According to PBEsol, AgRhTe2 in R-3m has an elastic stiffness constant C13 of 55.68 GPa, an elastic stiffness constant C33 of 185.8 GPa, an elastic stiffness constant C44 of 4.69 GPa, a direction-averaged Drude plasma frequency of 1.696 eV, an ab-plane unscreened plasma frequency of 1.673 eV and a c-axis Drude plasma frequency of 1.741 eV.
At the HSE06 level, Ti₄GaSi in I422 (remark: doubtful: it includes the strain energy of another functional's geometry) shows a ΔE_f of -0.54 eV/atom.
At the HSE06 level, C54 titanium digermanide in Fddd (+2% biaxial strain in the (100) plane) shows an average DOS within approximately ±0.2 eV of the Fermi level of 0.301 states/eV per atom, an E_strain of 11.78 meV per atom and a mean in-plane normal stress in the tension-positive convention of 5.588 GPa.
At the SevenNet-l3i5 (machine-learned potential) level, YSc₃In₄ in I4/mmm (remark: without LO-TO splitting) shows a highest-frequency Γ mode without LO–TO splitting of 185 cm-1.
At the PET-OMAD-S+D3(BJ) (machine-learned potential) level, Sb4Te4SeS3 in P1 (remark: doubtful) shows a ΔE_mix vs. C2/m SbTeSe and C2/m SbTeS of 3.515 meV per atom.
According to r2SCAN, BaMgAsBr in P4/nmm (+2% biaxial strain in the (110) plane, other dimensions held) has an E_strain of 5.752 meV per atom and a mean in-plane normal stress in the tension-positive convention of 1.491 GPa.
According to HISS, LaLuScMg₃ in I4/mmm has a calculated E_g of 0.00 eV.
According to PET-MAD-S 1.6 (machine-learned potential), HfNb₂C₂ in R-3m has a volume per atom of 13.3 Å^3/atom.